Simulation summary

Crystal & Space group & Method & ΔH$_{mix}$ relative to Rb$_{4}$SeTe (R$\bar{3}$m) and K$_{4}$SeTe (R$\bar{3}$m) [meV per atom] \\
\hline
K3RbSeTe & R3m & mBEEF & 1.004 \\